[r2SCAN meta-GGA] bismuth orthoniobate (BiNbO4) (I4_1/a): m*_DOS (electrons) = 5.1 m_e, effective conduction band density of states (300 K) = 2.9e+20 per cm³, energy distance from the lowest conduction band to the next = 0.22 eV, hole effective mass mh* = 1.6 m_e, valence band DOS mass = 4.6 m_e, effective density of states in the valence band at 300 K = 2.5e+20 per cm³
[r2SCAN+rVV10] Cs2CuS4V (Fddd): m*_DOS (electrons) = 3.4 m_e, effective conduction band density of states (300 K) = 1.5e+20 per cm³, energy distance from the lowest conduction band to the next = 0.00 eV, hole effective mass mh* = 2.3 m_e, valence band DOS mass = 6.4 m_e, effective density of states in the valence band at 300 K = 4.1e+20 per cm³